Ba<sub>2</sub>SrMgO (P4/mmm) by r2SCAN+rVV10 → ⟨V<sub>Bader</sub>⟩(Ba) 33.3 Å³, ⟨V<sub>Bader</sub>⟩(Sr) 24.7 Å³, ⟨V<sub>Bader</sub>⟩(Mg) 54.6 Å³, ⟨V<sub>Bader</sub>⟩(O) 18.0 Å³
RbNaTiF<sub>6</sub> (P312) by r²SCAN → ⟨V<sub>Bader</sub>⟩(Rb) 27.6 Å³, ⟨V<sub>Bader</sub>⟩(Na) 8.2 Å³, ⟨V<sub>Bader</sub>⟩(Ti) 6.5 Å³, ⟨V<sub>Bader</sub>⟩(F) 17.3 Å³
RbAg2TiF8 (P-1) by r²SCAN → ⟨V<sub>Bader</sub>⟩(Rb) 25.5 Å³, ⟨V<sub>Bader</sub>⟩(Ag) 19.8 Å³, ⟨V<sub>Bader</sub>⟩(Ti) 6.5 Å³, ⟨V<sub>Bader</sub>⟩(F) 15.2 Å³
Co5Ni (Cmmm) by r²SCAN → ⟨V<sub>Bader</sub>⟩(Co) 10.7 Å³, ⟨V<sub>Bader</sub>⟩(Ni) 11.0 Å³
LaPtAg2 (Cmcm) by r²SCAN → ⟨V<sub>Bader</sub>⟩(La) 21.6 Å³, ⟨V<sub>Bader</sub>⟩(Pt) 23.4 Å³, ⟨V<sub>Bader</sub>⟩(Ag) 21.0 Å³
NiCrTe<sub>4</sub> (P2/m) by r2SCAN+rVV10 → ⟨V<sub>Bader</sub>⟩(Ni) 12.7 Å³, ⟨V<sub>Bader</sub>⟩(Cr) 11.9 Å³, ⟨V<sub>Bader</sub>⟩(Te) 30.7 Å³
SbF<sub>3</sub> (P4/nmm) by r2SCAN+rVV10 → ⟨V<sub>Bader</sub>⟩(Sb) 19.2 Å³, ⟨V<sub>Bader</sub>⟩(F) 16.7 Å³
Ti<sub>5</sub>Mo (P4/mmm) by r²SCAN → ⟨V<sub>Bader</sub>⟩(Ti) 15.9 Å³, ⟨V<sub>Bader</sub>⟩(Mo) 22.8 Å³